Computed values

r²SCAN predicts that Ba(IO3)2·H2O (C2/c) has a hole mass (at 9° from c) of 2.7 m_e, a hole mass (at 9° from the normal to the bc plane) of 7.4 m_e and a hole mass (along b) of 24 m_e.